## orthorhombic Ni7Rh2 (Fmmm, #69)
PBEsol+SOC results
mean density of states in a window of roughly ±0.2 eV centred on EF: 1.479 states/eV per atom
maximum local spin moment: 0.711 Bohr magnetons
magnitude of the largest atomic orbital magnetic moment: 0.052 Bohr magnetons

## HfTaSnS6 (P3m1)
rev-vdW-DF2 results
mean density of states in a window of roughly ±0.2 eV centred on EF: 0.270 states/eV per atom

## AuSn2Bi (P21/m)
r²SCAN results
mean density of states in a window of roughly ±0.2 eV centred on EF: 0.466 states/eV per atom

## rhombohedral RuCr3Nb2 (R-3m, #166)
SCAN results
mean density of states in a window of roughly ±0.2 eV centred on EF: 1.404 states/eV per atom

## trigonal GeSnS2Te2 (P-3m1, #164)
r²SCAN results
mean density of states in a window of roughly ±0.2 eV centred on EF: 0.336 states/eV per atom

## MgLa2CoO6 (R-3), -0.8% uniaxial strain along [0001]
optB86b-vdW results
mean density of states in a window of roughly ±0.2 eV centred on EF: 0.565 states/eV per atom
spin polarization near the Fermi level: -99.75 %
maximum local spin moment: 0.732 Bohr magnetons

## trigonal TaSi4C5 (P3m1, #156)
HLE17 results
mean density of states in a window of roughly ±0.2 eV centred on EF: 0.280 states/eV per atom

## tetragonal GaFe4Ti3 (P4/mmm, #123), +4.5% biaxial strain in the (001) plane
GGA-PBEsol results
mean density of states in a window of roughly ±0.2 eV centred on EF: 0.766 states/eV per atom
strain energy Es: 59.00 meV per atom
direction-averaged in-plane stress σip (positive for tension): 16.46 GPa

## rhombohedral Pb2Se3 (R-3c, #167)
TPSS results
mean density of states in a window of roughly ±0.2 eV centred on EF: 0.843 states/eV per atom

## tetragonal Al3Cr4Hf (P4/mmm, #123)
PBEsol+SOC results
mean density of states in a window of roughly ±0.2 eV centred on EF: 0.634 states/eV per atom
maximum local spin moment: 2.558 Bohr magnetons
magnitude of the largest atomic orbital magnetic moment: 0.056 Bohr magnetons

## orthorhombic Ni2PdB (Cmcm, #63), +1% biaxial strain in the (001) plane
SCAN results
mean density of states in a window of roughly ±0.2 eV centred on EF: 0.618 states/eV per atom

## TiRh2Al5 (Cm), +0.8% uniaxial strain along [001]
r²SCAN results
mean density of states in a window of roughly ±0.2 eV centred on EF: 0.481 states/eV per atom
strain energy Es: 0.495 meV per atom
uniaxial stress σ (positive in tension): 1.284 GPa

## rhombohedral PtIrSr2 (R3m, #160), on the lattice of Sr2IrNi
GGA-PBEsol results
mean density of states in a window of roughly ±0.2 eV centred on EF: 0.983 states/eV per atom
Fermi velocity averaged over the Fermi surface: 3.250 10⁵ m/s

## orthorhombic InNi2 (Cmcm, #63)
WC results
mean density of states in a window of roughly ±0.2 eV centred on EF: 0.728 states/eV per atom

## Si2C3 (Imma)
rVV10 results
remark: doubtful: the k-mesh, or the interpolation on it, may be too coarse
mean density of states in a window of roughly ±0.2 eV centred on EF: 0.229 states/eV per atom

## Zr2Ti4GeAs2 (Amm2)
LDA (VWN) results
mean density of states in a window of roughly ±0.2 eV centred on EF: 0.562 states/eV per atom

## tetragonal IrTi (P4/mmm, #123), +1.8% shear strain between [001] and [100]
LDA results
mean density of states in a window of roughly ±0.2 eV centred on EF: 0.992 states/eV per atom
Fermi velocity averaged over the Fermi surface: 4.376 10⁵ m/s
strain energy Es: 1.100 meV per atom
shear stress σs: 1.422 GPa

## tetragonal In4AgTa5 (P4/mmm, #123), at 8 GPa
LDA results
mean density of states in a window of roughly ±0.2 eV centred on EF: 0.562 states/eV per atom

## CuTlTe2 (I-42d), on the lattice of CuInTe2
LDA results
mean density of states in a window of roughly ±0.2 eV centred on EF: 0.085 states/eV per atom

## monoclinic Al5Cu2NiIr2 (Cm, #8), -3% biaxial strain in the (010) plane
HSE06 results
mean density of states in a window of roughly ±0.2 eV centred on EF: 0.308 states/eV per atom

## orthorhombic CuMnY2Si4 (Amm2, #38), on the lattice of La2MnCuSi4
r²SCAN results
mean density of states in a window of roughly ±0.2 eV centred on EF: 0.395 states/eV per atom
spin polarization near the Fermi level: -29.06 %
maximum local spin moment: 2.436 Bohr magnetons

## orthorhombic PtTi2Zr (Ama2, #40), on the lattice of Ti2VPt
r2SCAN+rVV10 results
mean density of states in a window of roughly ±0.2 eV centred on EF: 1.025 states/eV per atom

## Ti2Ru7 (Fmmm)
HSE06 results
mean density of states in a window of roughly ±0.2 eV centred on EF: 0.896 states/eV per atom

## hexagonal RuI3 (ruthenium(III) iodide) (P63/mcm, #193), +4.5% shear strain between [0001] and [1-100]
LDA results
mean density of states in a window of roughly ±0.2 eV centred on EF: 0.958 states/eV per atom
strain energy Es: 1.229 meV per atom
shear stress σs: 0.336 GPa